| Formula | Method | Result |
|---|---|---|
| Fd-3m YPt2(100) on I4/mcm AgAuF4(100) | r²SCAN+rVV10 | d_min (film–substrate) 2.03 Å; interface dipole Δ -2.68 eV |
| P4/nmm BaHBr(001) on P-43m Cu3NbS4(110) | r²SCAN+rVV10 | d_min (film–substrate) 2.31 Å |